First-principles data

1. CuH3NCl in #199, neutral vacancy on the Cl sublattice, relative to the pure elements, supercell of 48 atoms: r²SCAN defect formation energy 4.13 eV
2. CdGeTeO6 in #149: PBEsol bulk modulus 130 GPa
3. InSb2Te4 in #166, free-standing 2D crystal, 2-layer: r²SCAN work function 4.59 eV
4. ZrRhPdAu in #47, Ag atom occupying a Pd lattice site, 1-in-8 replacement: r²SCAN lattice constant a 3.854 Å, lattice constant b 4.001 Å, lattice constant c 4.250 Å, mean distance from the doped site to its 12 nearest neighbours 2.877 Å, change in volume per atom 0.644 %
5. TiNb(110) in #123, 7.2 Å thick layer: HSE12 density of states within about 0.2 eV of the Fermi level 1.013 states/eV per atom
6. YNiSn in #157, In atom occupying a Sn lattice site, 1-in-9 replacement: OFR2 (remark: doubtful: it includes the strain energy of another functional's geometry) substitution energy 0.43 eV
7. Hf3Zr3NiSb2 in P31m, neutral Ni-on-Hf antisite, 27-atom cell, from the pure elements: r²SCAN defect formation energy 1.31 eV
8. K2NaAg3C6N6 in #162, neutral vacancy on the N sublattice, relative to the pure elements, supercell of 36 atoms: PBEsol defect formation energy 5.78 eV